Ga2AlBP4 [P3m1, #156], (10-10) in-plane biaxial strain of +3% | r2SCAN+rVV10+SOC | volume per atom: 18.9 A^3/atom
InB3N4 [P-43m, #215] | GFN1-xTB (tight binding) | electron effective mass m*: 0.65 m0